Simulation summary

At the evGW@r2SCAN level, Ga2In2B4AsP7 (P1, #1) (P1 chemical order, 26% hetero-pairs) (remark: doubtful: a label or description may not fit the structure that was computed) shows a theoretical smallest direct gap of 0.988 eV. According to r²SCAN, PtPdAgGa (P4mm) has a bulk modulus of 159 GPa.